Simulation summary

Q: What does r2SCAN give for an O atom (bonded to 1 In and 2 Ga; 3.57 Å from the defect) at interstitial H (charge +1; as a hydroxyl; nearest metals Ga at 2.5 Å, In at 2.6 Å, In at 2.8 Å, In at 2.8 Å and In at 3.1 Å) in amorphous mixed oxide of indium, gallium and zinc in the atomic proportions 2:3:1 (remark: such values missed their lab check; a learned potential made the glass)?
A: The quadrupole coupling C_Q of ¹⁷O is 5.99 MHz and the field-gradient asymmetry η is 0.19.

Q: What does r2SCAN give for a Ga atom (bonded to 6 O at 1.84 to 2.18 Å) in amorphous-phase Ga₂O₃ (defect-free, quenched sample 7) (remark: such values missed their lab check; a learned potential made the glass)?
A: The quadrupole coupling C_Q of ⁷¹Ga is -22.6 MHz and the field-gradient asymmetry η is 0.51.

Q: What does binary-encounter-Bethe (BEB) theory on G0W0 levels//ωB97X-D3(BJ) give for gaseous CF3C≡CF (name: tetrafluoropropyne) (remark: not checked against measurements)?
A: The electron energy at the peak of the ionization cross section is 108 eV.

Task: estimate the HSE06 ΔSCF on r²SCAN+rVV10 geometries result for a Zr atom (in C11H24N3Zr; bonded to 3 N and 2 C, and to 2 O of the surface) of reacted ZrCp(NMe2)3 (turned into C11H24N3Zr (with H from the slab, on Hf and O)) on HfO₂(001) (monoclinic, hydroxylated, bridging OH at 7.6 nm⁻²) (coverage 0.95 per nm²) (remark: its lab check passed, but had no case like this; its calibration, in a metal, may not carry over; other products may be lower; less sure for a transition metal in a compound).
Answer: core-level Zr 3d5/2 binding energy (from the vacuum level of the adsorbate-free surface, calibrated to one measured line) 186.04 eV

Task: estimate the optB88-vdW//rev-vdW-DF2 result for Co(iPr-dad)2 adsorbed on Co/Si-terminated CoSi(100) precovered with 5.1 Cl per nm² (1.56 nm² cell, iPr-dad: 1,4-diisopropyl-1,4-diazabutadiene) (remark: the same calculation in rev-vdW-DF2 missed its lab check on clean surfaces; it binds differently on the clean surface).
Answer: change in adsorption energy from the clean surface (positive if weaker) 0.01 eV

Q: What does r2SCAN give for an O atom (bonded to 1 In and 2 Ga; 2.62 Å from the defect) at interstitial H (charge -1; as H on metal; nearest metals In at 1.8 Å, In at 2.0 Å, Ga at 2.7 Å, Ga at 2.9 Å and Ga at 3.0 Å) in amorphous In-Ga oxide (In:Ga = 1:2) (remark: not checked against measurements; a learned potential made the glass; usually not the lowest form at this charge; without the cell's charged background, about 0.2 eV higher per unit of positive charge; with the core hole its sign may differ)?
A: The initial-state O 1s binding-energy shift (relative to its element's mean in the defect-free film) is 0.10 eV and the initial-state O 1s binding-energy shift (relative to the same atom without the defect) is 0.04 eV.

Q: What does r²SCAN+rVV10 give for a shorted capacitor of tetragonal (P42/nmc) HfO2 (100) between RuAl(110) electrodes (8 cation planes thick, clamped to the polar phase's lattice, pseudocubic indices, fourfold axis in the plane along the polar phase's long axis, CsCl-type RuAl strained to fit the film, abrupt single-domain model) (remark: not checked against measurements; the film's middle turned polar)?
A: The energy relative to the same capacitor with a polar film is 23 meV per formula unit.

Task: estimate the G0W0@ωB97X-D3(BJ)//ωB97X-D3(BJ) result for gaseous TaF4(NiPr2) (name: (diisopropylamido)tetrafluorotantalum) (remark: not checked against measurements).
Answer: binding energy of occupied level 25 (counted from the highest, with levels of like energy grouped) 25.7 eV, binding energy of occupied level 26 (counted from the highest, with levels of like energy grouped) 28.4 eV, binding energy of occupied level 27 (counted from the highest, with levels of like energy grouped) 35.3 eV and binding energy of occupied level 28 (counted from the highest, with levels of like energy grouped) 36.1 eV